Calculated properties

MACE-MPA-0 (machine-learned potential) predicts that PbSiGe2 (P3m1) has an arithmetic mean of the Voigt and Reuss shear moduli of 21.74 GPa, a Young's modulus (Voigt–Reuss–Hill average) of 57.62 GPa, an elastic tensor component C11 of 82.87 GPa, an elastic tensor component C12 of 40.10 GPa, an elastic tensor component C13 of 35.96 GPa and an elastic tensor component C33 of 106.6 GPa.
SevenNet-0 (machine-learned potential) predicts that the lead cadmium sulfide Pb3CdS4 (Pmmm) has an arithmetic mean of the Voigt and Reuss shear moduli of 23.22 GPa, a Young's modulus (Voigt–Reuss–Hill average) of 60.99 GPa, a ν_VRH of 0.313, a polycrystalline P-wave velocity of 3.490 km s⁻¹, a transverse acoustic velocity vT in polycrystalline form of 1.819 km s⁻¹ and a Debye temperature from elastic wave velocities of 205.9 K.